CaCdZn2O4 (space group Amm2)
functional: MACE-MPA-0 (machine-learned potential)
volume: 15.4 Å³/atom

monoclinic Pb₅S₄Se (space group C2/m, No. 12)
functional: PBE
lattice constant a: 14.18 Å
lattice constant b: 4.277 Å
lattice constant c: 10.48 Å

4H-SiC (space group P6₃mc, No. 186)
functional: PBE0@PBE
theoretical smallest direct gap: 5.067 eV
lab value: SiC (3C, F-43m): smallest direct gap 6.0 eV (298 K)

triclinic Al₉NbTi₂ (space group P1̄, No. 2), neutral point defect V_{Al} (site 4 of 4), 24-atom simulation cell, with respect to the elemental phases
functional: r2SCAN
formation energy: 2.58 eV

zinc-blende CdS (space group F-43m)
functional: PBE
theoretical widest gap near the Fermi level: 1.160 eV
theoretical gap between filled and empty levels: 1.160 eV
lab value: band gap 2.42 eV (sphalerite, 298 K)

orthorhombic NiCo₂Ir(110) (space group Pmmm, No. 47), 4.2 Å thick film
functional: revPBE
remark: not the ground state
magnetic moment: 1.24 μB/atom

monoclinic AlAgSSe(010) (space group Cc, No. 9), 4.1 Å thick film
functional: PBE
electron affinity: 3.55 eV

orthorhombic Mo₃WS₈ (space group Pmm2, No. 25), neutral point defect V_{S} (site 1 of 4), 24 atoms/cell
functional: LDA
theoretical widest gap near the Fermi level: 0.225 eV
theoretical gap between filled and empty levels: 0.225 eV

trigonal MoWSe₄ (space group P3̄m1, No. 164), vanadium dopant on a Mo site, substituted fraction x = 1/6
functional: LDA
remark: doubtful
net spin moment of the cell: 0.009 μB
largest spin moment on one atom: 0.003 μB

monoclinic V₂TiHfO₈ (space group P2, No. 3)
functional: PBE
magnetic moment: 0.17 μB/atom

trigonal ZnBeO₂ (space group P3m1, No. 156), point defect B_{Be}, substituted fraction x = 1/9
functional: PBE+D3(BJ)
remark: doubtful: it includes the strain energy of another functional's geometry
substitution energy: 2.80 eV

Ge₃H, two-dimensional crystal, F substitution at the outermost H sites
functional: PBEsol
electron affinity: 6.87 eV